Computed values

## 4H-SiC (P63mc), B on C's site next to Be on Si's site, in its lowest form at each charge
DD-r²SCAN results
remark: the pair may not be bound; not checked against measurements
relaxation volume in charge state -3 with the Fermi level at the valence band maximum: 5.1 Å3
relaxation volume of the defect with charge -3, electron chemical potential at the CBM: 3.7 Å3
strain derivative of the defect formation energy, dE_f/dε, for biaxial tension in the (001) plane, q = -3, E$_{F}$ at the VBM: -42 meV/%
rate of change of the formation energy with uniaxial-stress tensile strain along [100], q = -3, Fermi energy at the valence band edge, lowest value over orientations: -19 meV/%
maximum strain derivative of the defect formation energy over orientations, uniaxial tension along [100], charge state -3, Fermi level at the VBM: -16 meV/%